Task: estimate the DFT (LDA) result for a film with its surfaces parallel to the (100) planes of WHfO4 (thickness ≈ 10 Å, indexed as {110} in the underlying tetragonal cell).
Answer: electronic density of states near the Fermi level (within about 0.2 eV) 0.425 states/eV per atom

Task: estimate the MS-PBEl result for tetragonal ZnCu2I4 (space group I-42m) (remark: doubtful: it includes the strain energy of another functional's geometry).
Answer: ΔH_f -0.31 eV atom⁻¹

Task: estimate the r2SCAN+rVV10 result for a manganese atom occupying an aluminum lattice site (Mn_Al) in tetragonal AlPt3 (space group P4/mbm) (1 out of 8) (remark: doubtful: it includes the strain energy of another functional's geometry).
Answer: substitution energy 1.15 eV

Task: estimate the DFT-PBEsol result for P substituting for C in YMnC2 (space group P63/mmc) (1 in 16).
Answer: electronic density of states near the Fermi level (within about 0.4 eV) 0.540 states/eV per atom, spin polarization ratio near the Fermi energy 11.61 % and maximum site-projected spin moment 2.067 Bohr magnetons